DFT results

With DFT-r2SCAN, we obtain for a Zn atom (bonded to 4 O; 2.94 Å from the defect) at an O vacancy holding one H (charge +1; as H on metal; the missing O was bonded to 1 In, 1 Ga and 1 Zn; nearest metals Ga at 1.6 Å, Zn at 2.1 Å, In at 2.5 Å, Zn at 3.0 Å and In at 3.6 Å) in amorphous InGaZnO4 of low density (5.24 g/cm³) (remark: such values missed their lab check; a learned potential made the glass) a C_Q (e²qQ/h) of ⁶⁷Zn of 26.5 MHz and a ηQ of 0.72.
Calculations on Lu3BC3 (Cmcm) (r2SCAN structure, axes a < b < c) with DFT-r2SCAN yield a ballistic conductance per unit area across the (001) plane of 0.122 ×10¹⁵ S/m², a ballistic conductance per unit area across the (100) plane of 0.128 ×10¹⁵ S/m², a ballistic conductance per unit area across the (010) plane of 0.131 ×10¹⁵ S/m², a ballistic conductance per unit area across the (110) plane of 0.139 ×10¹⁵ S/m², a ballistic conductance per unit area across the (101) plane of 0.131 ×10¹⁵ S/m² and a ballistic conductance per unit area across the (011) plane of 0.134 ×10¹⁵ S/m².